Simulation summary

| formula | space group | system | method | result |
|---|---|---|---|---|
| SrCo2O4 | P2_1/m | at 600 K | r2SCAN+U | lattice thermal conductivity along the a axis 16 W m-1 K-1; phonon thermal conductivity along b 11 W m-1 K-1; κL along c 5.2 W m-1 K-1 |
| BaAu2SnSe3S | P1 | at 300 K | r2SCAN+rVV10 | lattice thermal conductivity along the a axis 0.73 W m-1 K-1; phonon thermal conductivity along b 0.78 W m-1 K-1; κL along c 0.80 W m-1 K-1 |
| Cu2MnSiS4 | I-42m | at 600 K | r²SCAN | κ_lat 2.5 W m-1 K-1; lattice contribution to thermal conductivity in the isotopically pure limit 2.5 W m-1 K-1; lattice thermal conductivity at a grain size of 100 nm 1.6 W m-1 K-1; phononic thermal diffusivity 1.1 mm²/s; volumetric heat capacity at constant volume 2.18 MJ/(m³ K); anharmonic linewidth/frequency (heat-capacity-weighted, %) 6.2 |
| Sr2NBr | R-3m | at 600 K | r²SCAN | lattice thermal conductivity along the a axis 2.0 W m-1 K-1; phonon thermal conductivity along b 2.0 W m-1 K-1; κL along c 1.2 W m-1 K-1 |
| ZnP | P-1 | at 600 K | r²SCAN | κ_lat 2.9 W m-1 K-1; lattice contribution to thermal conductivity in the isotopically pure limit 2.9 W m-1 K-1; lattice thermal conductivity at a grain size of 100 nm 2.0 W m-1 K-1; phononic thermal diffusivity 1.3 mm²/s; volumetric heat capacity at constant volume 2.21 MJ/(m³ K); anharmonic linewidth/frequency (heat-capacity-weighted, %) 6.1 |
| MgZnO2 | I-42d | at 600 K | r²SCAN | κ_lat 13 W m-1 K-1; lattice contribution to thermal conductivity in the isotopically pure limit 13 W m-1 K-1; lattice thermal conductivity at a grain size of 100 nm 8.0 W m-1 K-1; phononic thermal diffusivity 4.0 mm²/s; volumetric heat capacity at constant volume 3.26 MJ/(m³ K); anharmonic linewidth/frequency (heat-capacity-weighted, %) 2.0 |
| SnMoO4 | I4_1md | at 600 K | r²SCAN | lattice thermal conductivity along the a axis 11 W m-1 K-1; phonon thermal conductivity along b 11 W m-1 K-1; κL along c 14 W m-1 K-1 |
| Sr4SnTe5 | I4 | at 300 K | r2SCAN+rVV10 | lattice thermal conductivity along the a axis 2.9 W m-1 K-1; phonon thermal conductivity along b 2.9 W m-1 K-1; κL along c 3.4 W m-1 K-1 |